O vacancy in a-InGaZnO₄ (quench rate 3 K/ps), model 1 (168 atoms/cell), Fermi level at E_C, reservoir ½O₂ / DD-PBE0 (remark: a learned potential made the glass; not checked against measurements) / formation energy at the most stable site (charge 0): 2.71 eV
amorphous gallium zinc oxide (Ga:Zn = 5:1 in atomic ratio) with interstitial hydrogen, model 6 (174 atoms/cell), Fermi level at E_C, reservoir ½H₂ / HSE06 (remark: a learned potential made the glass; not checked against measurements; includes a lasting rearrangement of the glass) / formation energy at the most stable site (charge -1, as a hydroxyl beside two trapped electrons): -0.15 eV
an O vacancy in amorphous In-Ga-Zn oxide (In:Ga:Zn = 4:2:3), 168-atom sample no. 1, Fermi level at the conduction band minimum, against ½O2 / HSE06 (remark: a learned potential made the glass; not checked against measurements) / formation energy at the most stable site (charge 0): 2.70 eV
H interstitial in 1:3:6 (In:Ga:Zn) amorphous In-Ga-Zn oxide, model 7 (154 atoms/cell), Fermi level at E_C, reservoir ½H₂ / HSE06 (relaxed in HSE06) (remark: a learned potential made the glass; not checked against measurements) / formation energy at the most stable site (charge +1): -0.54 eV / formation energy at the most stable site (charge -1, counting only the hydride at -1): 0.13 eV
interstitial H in amorphous In-Ga-Zn oxide (In:Ga:Zn = 1:1:4), 156-atom sample no. 1, Fermi level at the conduction band minimum, against ½H2 / r2SCAN (remark: a learned potential made the glass; not checked against measurements) / formation energy at the most stable site (charge +1): -1.09 eV / formation energy at the most stable site (charge -1, counting only the hydride at -1): 0.96 eV
oxygen vacancy in amorphous indium–gallium–zinc oxide (In:Ga:Zn atomic ratio 2:3:1), model 4 (174 atoms/cell), Fermi level at E_C, reservoir ½O₂ / HSE06 (remark: a learned potential made the glass; not checked against measurements; corrected for the glass's own relaxation) / formation energy at the most stable site (charge +2): 2.39 eV
H interstitial in 1:1:2 (In:Ga:Zn) amorphous In-Ga-Zn oxide, model 1 (162 atoms/cell), Fermi level at E_C, reservoir ½H₂ / DD-PBE0 (remark: a learned potential made the glass; not checked against measurements; includes a lasting rearrangement of the glass) / formation energy at the most stable site (charge -1, as a hydroxyl beside two trapped electrons): -0.46 eV
oxygen vacancy (V_O) in amorphous indium zinc oxide with In:Zn = 5:1, model 1 (174 atoms/cell), Fermi level at E_C, reservoir ½O₂ / r2SCAN (remark: a learned potential made the glass; not checked against measurements; the neutral vacancy may ionise in a larger cell) / formation energy at the most stable site (charge 0): 2.31 eV
amorphous gallium zinc oxide (Ga:Zn = 2:1 in atomic ratio) with interstitial hydrogen, model 5 (168 atoms/cell), Fermi level at E_C, reservoir ½H₂ / DD-PBE0 (remark: a learned potential made the glass; not checked against measurements; includes a lasting rearrangement of the glass) / formation energy at the most stable site (charge -1, as a hydroxyl beside two trapped electrons): -1.17 eV
oxygen vacancy in amorphous indium–gallium–zinc oxide (In:Ga:Zn atomic ratio 1:3:2), model 2 (168 atoms/cell), Fermi level at E_C, reservoir ½O₂ / HSE06 (remark: a learned potential made the glass; not checked against measurements) / formation energy at the most stable site (charge 0): 2.65 eV
amorphous indium zinc oxide (In:Zn = 1:3 in atomic ratio) with interstitial hydrogen, model 5 (153 atoms/cell), Fermi level at E_C, reservoir ½H₂ / HSE06 (remark: a learned potential made the glass; not checked against measurements) / formation energy at the most stable site (charge +1): -1.29 eV / formation energy at the most stable site (charge -1, counting only the hydride at -1): 1.17 eV / formation energy at the most stable site (charge -1, as a hydroxyl beside two trapped electrons): 0.34 eV
oxygen vacancy (V_O) in amorphous indium gallium oxide with In:Ga = 3:1, model 1 (180 atoms/cell), Fermi level at E_C, reservoir ½O₂ / r2SCAN (remark: a learned potential made the glass; not checked against measurements; corrected for the glass's own relaxation) / formation energy at the most stable site (charge 0): 2.66 eV
H interstitial in 1:4:1 (In:Ga:Zn) amorphous In-Ga-Zn oxide, model 7 (174 atoms/cell), Fermi level at E_C, reservoir ½H₂ / HSE06 (relaxed in HSE06) (remark: a learned potential made the glass; not checked against measurements) / formation energy at the most stable site (charge +1): -0.65 eV / formation energy at the most stable site (charge -1, counting only the hydride at -1): 0.06 eV
oxygen vacancy in amorphous indium–gallium–zinc oxide (In:Ga:Zn atomic ratio 10:1:1), model 6 (177 atoms/cell), Fermi level at E_C, reservoir ½O₂ / HSE06 (relaxed in HSE06) (remark: a learned potential made the glass; not checked against measurements; corrected for the glass's own relaxation) / formation energy at the most stable site (charge 0): 2.01 eV
amorphous indium gallium oxide (In:Ga = 1:1 in atomic ratio) with interstitial hydrogen, model 8 (180 atoms/cell), Fermi level at E_C, reservoir ½H₂ / HSE06 (remark: a learned potential made the glass; not checked against measurements) / formation energy at the most stable site (charge +1): -1.10 eV / formation energy at the most stable site (charge -1, counting only the hydride at -1): 1.11 eV / formation energy at the most stable site (charge -1, as a hydroxyl beside two trapped electrons): 0.88 eV
oxygen vacancy in amorphous indium–gallium–zinc oxide (In:Ga:Zn atomic ratio 1:2:1), mean over samples, E_F = E_CBM, vs. ½O₂ / HSE06 (remark: a learned potential made the glass; not checked against measurements) / formation energy at the most stable site (charge +2): 2.38 eV / formation energy at the most stable site (charge 0): 2.53 eV